1. self-supporting (011)-cut sheet of orthorhombic HfO₂ (polar space group Pmn2_1, No. 31) made up of 5 layers of cations, hkl with respect to a = 3.4 Å, b = 5.1 Å, c = 3.8 Å, both surfaces with 1 adsorbed HF per 43 Å² supercell, surfaces named by the as-cut polarization direction: r²SCAN+rVV10 (remark: not checked against measurements; the film left that phase as it relaxed, and what it became depends on the search) mean bond length of OH bound to 2 cations (at the polarization's positive face) 2.16 Å, mean Bader charge of OH bound to 2 cations (at the polarization's positive face) -0.66 e